Simulation summary

Task: estimate the HSE06 on r2SCAN geometries result for a Zn atom (bonded to 4 O; 3.56 Å from the defect) at an O vacancy (charge +2; the missing O was bonded to 3 In and 1 Ga; nearest metals In at 2.4 Å, In at 2.6 Å, Ga at 2.7 Å, In at 3.0 Å and Zn at 3.6 Å) in low-density non-crystalline InGaZnO4 (mass density 4.75 g/cm³) (remark: such values missed their lab check; a learned potential made the glass; the structure isn't a minimum in HSE06; includes a lasting rearrangement of the glass).
Answer: ⁶⁷Zn NMR quadrupolar coupling parameter C_Q 20.8 MHz